Simulation summary

Mg2(SO3)(SO4) (P-1) was studied in r²SCAN, where its nearest neighbours (S–O) equals 1.45 Å and its nearest neighbours (Mg–O) equals 1.96 Å. NbCuAuZn (P4mm) was studied in r²SCAN, where its plasma frequency equals 6.48 eV, its rms Fermi velocity equals 6.05 ×10⁵ m/s, its resistivity times mean free path equals 7.88 ×10⁻¹⁶ Ω m², its lowest plasma frequency equals 4.68 eV, its highest plasma frequency equals 7.21 eV and its resistivity times mean free path along best axis equals 6.38 ×10⁻¹⁶ Ω m². Within r²SCAN, Cs2TiP4O13 (P-1) is found to have an electrons per atom (filled shells, Cs 5p) of 6.0, a band centre from the valence band top (filled shells, Cs 5p) of -5.33 eV, an electrons per atom (filled shells, Ti 3d) of 1.9, a band centre from the valence band top (filled shells, Ti 3d) of -3.97 eV, an electrons per atom (filled shells, P 3p) of 1.1 and a band centre from the valence band top (filled shells, P 3p) of -5.37 eV. Within r²SCAN+rVV10, As2TeSe2 (R-3m) is found to have a bulk over shear modulus of 1.57, a longitudinal sound speed of 3.52 km/s, a transverse sound speed of 2.07 km/s, a mean sound speed of 2.29 km/s, a Debye temperature of 234 K and a minimum lattice thermal conductivity of 0.50 W/(m K). Tl6SeI2Br2 (C2/m) was studied in r²SCAN+rVV10, where its field gradient Vzz (Se) equals 9.18 ×10²¹ V/m², its field gradient's asymmetry (Se) equals 0.41, its field gradient Vzz (I) equals -6.51 ×10²¹ V/m², its field gradient's asymmetry (I) equals 0.49, its quadrupole coupling size (I) equals 108 MHz and its highest NQR line (I) equals 31.2 MHz. Within r²SCAN, ScHf2Ir9 (P4/mmm) is found to have a nearest neighbours (Hf–Ir) of 2.78 Å, a nearest neighbours (Ir–Ir) of 2.78 Å and a nearest neighbours (Sc–Ir) of 2.78 Å. Zr5Sn3Se (P63/mcm) was studied in r²SCAN, where its mean Bader charge (Zr) equals 1.21 e, its mean Bader charge (Sn) equals -1.58 e and its mean Bader charge (Se) equals -1.33 e. Within r²SCAN, zirconium (R-3m) is found to have an electrons per atom (filled shells, Zr 4d) of 3.1 and a band centre from the Fermi level (filled shells, Zr 4d) of -1.45 eV. Tb-AV-22 (K3TbSi3O8(OH)2) was studied in r²SCAN, where its mean Bader charge (K) equals 0.87 e, its mean Bader charge (Tb) equals 2.28 e, its mean Bader charge (H) equals 0.63 e, its mean Bader charge (Si) equals 3.31 e and its mean Bader charge (O) equals -1.61 e. Within r²SCAN+rVV10 shifted to the HSE06 gap, Ba2SeF2 (I4/mmm) is found to have a refractive index at long wavelengths of 1.96, an electronic permittivity of 3.84, a refractive index at 589 nm of 2.02, a birefringence at long wavelengths of 0.051, a birefringence at 589 nm of 0.065 and a Abbe number of 22. Within r²SCAN+rVV10, Ag2CdSnSe3S (Cm) is found to have a mean Bader basin volume (Ag) of 23.3 Å³, a mean Bader basin volume (Cd) of 21.8 Å³, a mean Bader basin volume (Sn) of 21.0 Å³, a mean Bader basin volume (Se) of 32.0 Å³ and a mean Bader basin volume (S) of 27.5 Å³. Ir2PtZn6 (P6/mmm) was studied in r²SCAN, where its mean Bader charge (Ir) equals -0.84 e, its mean Bader charge (Pt) equals -0.83 e and its mean Bader charge (Zn) equals 0.42 e. VNiPt4 (Cmmm) was studied in r²SCAN, where its magnetisation equals 0.14 T and its spin polarisation at Fermi level equals -40 %. Within r²SCAN+U+rVV10, W2OF8 (P1) is found to have an electron density of states mass of 6.7 m_e, an effective density of conduction states at 300 K of 4.4e+20 per cm³, a distance to the next conduction band of its spin of 0.02 eV, a hole mass of 7.1 m_e, a hole density of states mass of 11 m_e and an effective density of valence states at 300 K of 9.1e+20 per cm³. Within r²SCAN+U, Sr5Fe4MoO15 (C2/m) is found to have an other spins edge below the valence band top of 0.34 eV and an other spins edge above the conduction band bottom of 1.24 eV. Within r²SCAN, YPd2AgGa2 (P-3m1) is found to have a unscreened plasma energy of free electrons of 6.10 eV, a least unscreened plasma energy over polarisations of 5.39 eV, a lowest plasmon of 2.66 eV, a width of clear window above plasmon of 0.00 eV, a plasmonic quality −ε1/ε2 at 633 nm of 1.2 and a sunlight absorbed by an opaque piece of 29 %. AlCrV2O6 (R3) was studied in r²SCAN+U shifted to the HSE06 gap, where its refractive index at long wavelengths equals 2.17, its electronic permittivity equals 4.72, its refractive index at 589 nm equals 2.28, its birefringence at long wavelengths equals 0.028, its birefringence at 589 nm equals 0.038 and its onset of direct absorption at 1 per μm equals 2.65 eV. TiCuSiAs (P4/nmm) was studied in r²SCAN, where its quadrupole coupling size (As) equals 88.4 MHz and its highest NQR line (As) equals 44.2 MHz. Within r²SCAN, Sr2PrSbO6 (P21/c) is found to have an elastic constant (C44) of 64.6 GPa, an elastic constant (C55) of 54.1 GPa, an elastic constant (C66) of 82.0 GPa, an elastic constant (C15) of -1.2 GPa, an elastic constant (C25) of 11.6 GPa and an elastic constant (C35) of -13.0 GPa. Within r²SCAN, Hf3Fe2Pd2As4 (Pm) is found to have a volume of 17.3 Å³/atom. CaAu2Al2 (I4/mmm) was studied in r²SCAN, where its mean Bader basin volume (Ca) equals 14.3 Å³, its mean Bader basin volume (Au) equals 34.7 Å³ and its mean Bader basin volume (Al) equals 8.8 Å³. Within r²SCAN, CeNpSbN2 (I4mm) is found to have a volume of 20.0 Å³/atom. Within r²SCAN + spin-orbit coupling, Ba3PbTa2O9 (P-3m1) is found to have a valence spin splitting of 0.00 meV, a valence spin splitting coefficient α of 0.00 eV Å, a conduction spin splitting of 0.00 meV and a conduction spin splitting coefficient α of 0.00 eV Å. Within r²SCAN+U, Ag3UCl2F6 (C2/m) is found to have a hole mass (at 11° from [101]) of 1.3 m_e, a hole mass (along b) of 2.3 m_e and a hole mass (at 27° from c) of 6.8 m_e.